Simulation summary

We ran r2SCAN + spin-orbit coupling on the lithium lead tin chloride Li<sub>2</sub>PbSnCl<sub>8</sub> [P-1] and found that its r²SCAN energy gap with spin-orbit interaction is 2.80 eV.
When Cs2KYBr6 [P2_1/c, No. 14] is calculated with r2SCAN+rVV10 shifted to the HSE06 gap, the refractive index extrapolated to infinite wavelength is 1.71, the optical dielectric constant is 2.91, the real part of the complex refractive index at 589 nm is 1.74, the long-wavelength Δn is 0.006, the Δn(589 nm) is 0.006 and the Abbe no. is 34.
We ran DFT (r2SCAN) on the yttrium beryllium chromium sulfide Y<sub>3</sub>BeCrS<sub>7</sub> [P6<sub>3</sub>] and found that its hole effective mass in the ab plane is 1.3 m0 and its effective mass of holes in the c direction is 0.73 m0.
When the Ti-Ni compound Ti<sub>5</sub>Ni<sub>3</sub> [I4/mcm] is calculated with DFT (r2SCAN), the Ti 3d PDOS per atom integrated over occupied states is 3.0, the centroid of the occupied Ti 3d PDOS (E<sub>F</sub> = 0) is -1.63 eV, the Ni 3d PDOS per atom integrated over occupied states is 8.8 and the centroid of the occupied Ni 3d PDOS (E<sub>F</sub> = 0) is -2.59 eV.
When the niobium tin arsenide Nb<sub>12</sub>Sn<sub>3</sub>As [Pmmm] is calculated with DFT (r2SCAN), the R(450 nm) is 54 %, the R(550 nm) is 57 %, the R(633 nm) is 57 % and the R(650 nm) is 57 %.
We ran DFT (r2SCAN) on Ca4PdAu3 [Pmm2] and found that its absorption cross section per particle volume (C<sub>abs</sub>/V) for a small sphere immersed in water, 400 to 700 nm is 30 μm²/μm³ and its absorption cross section per particle volume (C<sub>abs</sub>/V) for a small sphere immersed in water, 700 to 1350 nm is 8.5 μm²/μm³.
We ran r2SCAN+rVV10 on Cs2CePuSe4 [P2/m] and found that its electron effective mass is 39.00 m0.
When Ti3NbFe4 [P4/mmm] is calculated with DFT (r2SCAN), the volume is 14 Å3/atom.
We ran DFT (r2SCAN) on FH<sub>3</sub>MgRb<sub>2</sub> [Immm] and found that its electron effective mass m<sub>n</sub>* (density of states) is 0.93 m0, its effective density of states at the conduction band edge at 300 K is 2.3e+19 per cm³, its gap to the next-higher conduction band is 0.64 eV, its effective mass of holes is 1.8 m0, its hole density-of-states effective mass is 3.7 m0 and its effective density of states in the valence band at 300 K is 1.8e+20 per cm³.
We ran DFT (r2SCAN) on the lithium bismuth oxide Li<sub>6</sub>Bi<sub>2</sub>O<sub>7</sub> [P2<sub>1</sub>/c] and found that its formation energy is -1.7 eV per atom.
We ran r2SCAN shifted to the HSE06 gap on the cadmium technetium oxide CdTcO<sub>4</sub> [C2/c] and found that its refractive index extrapolated to infinite wavelength is 2.46, its optical dielectric constant is 6.06, its real part of the complex refractive index at 589 nm is 2.94, its long-wavelength Δn is 0.132, its Δn(589 nm) is 0.383 and its direct optical absorption onset E<sub>onset</sub> at 1 μm⁻¹ is 2.01 eV.
We ran r2SCAN+rVV10 on the lanthanum gold sulfide La<sub>6</sub>AuS<sub>5</sub> [C2/m] and found that its electronic DOS at the Fermi energy is 0.54 per eV per atom.
We ran DFT (r2SCAN) on the Hf-Mn-Fe compound Hf<sub>6</sub>MnFe<sub>5</sub> [Immm] and found that its R(450 nm) is 52 %, its R(550 nm) is 51 %, its R(633 nm) is 54 % and its R(650 nm) is 53 %.
We ran r2SCAN+U on the nickel rhodium fluoride NiRhF<sub>6</sub> [R-3] and found that its Curie temperature is 55 K, its MFA critical temperature T<sub>c</sub> is 72 K, its Weiss temperature is 63 K, its magnon bandwidth is 50 meV, its spin-wave stiffness constant D is 67 meV Å² and its A<sub>exch</sub> is 0.85 pJ/m.
When the Zr-Nb compound ZrNb [P4/nmm] is calculated with DFT (r2SCAN), the spectral width of the hyperbolic regime is 0.00 eV and the mean interband ε″ (800–2500 nm) is 47.
When the Ti-Fe-Ga compound Ti<sub>8</sub>FeGa<sub>2</sub> [Immm] is calculated with DFT (r2SCAN), the formation energy is -0.2 eV per atom.